## freestanding HfO2 membrane with (110) faces and 8 cation layers, derived from the monoclinic P21/c polymorph, after adsorption of 4 H2O per 38 Å² on each of the two surfaces
PBEsol on r²SCAN+rVV10 geometries results
remark: the same calculation in r2SCAN+rVV10 missed its lab check
surface energy (mean of both faces, relative to the crystal and free H2O at 0 K): -0.7 J/m²
energy change from the bare film (per H2O taken up, negative if favorable): -1.329 eV

## free-standing (211) slab of antipolar orthorhombic (Pbca) Hf0.5Zr0.5O2 with 3 cation layers, indices in the a, b, c = 10.0, 5.2, 5.1 Å setting, Hf/Zr alternating plane by plane, adsorbate-free
r²SCAN on r²SCAN+rVV10 geometries results
remark: not checked against measurements
surface energy (mean of both faces): 1.3 J/m²
energy relative to the bulk monoclinic (P21/c) phase: 656.3 meV per cation
energy of the crystal that it was cut from relative to the bulk monoclinic (P21/c) phase: 40.9 meV per cation
magnitude of the difference between its faces' vacuum levels: 0.01 eV

## free-standing (112) slab of tetragonal (P42/nmc) ZrO2 with 8 cation layers, indices referred to a 3.6 × 3.6 × 5.2 Å cell, 1 O adsorbed as peroxide per 37 Å² surface cell on each side
r²SCAN on r²SCAN+rVV10 geometries results
remark: not checked against measurements
surface energy (mean of both faces, relative to the crystal and free O2 at 0 K): 1.5 J/m²
energy relative to the bulk monoclinic (P21/c) phase and free O2 at 0 K: 511.3 meV per cation
energy of the crystal that it was cut from relative to the bulk monoclinic (P21/c) phase: 79.8 meV per cation
energy change from the bare film (per O added as a peroxide, taking up O2, negative if favorable): -0.499 eV
magnitude of the difference between its faces' vacuum levels: 0.00 eV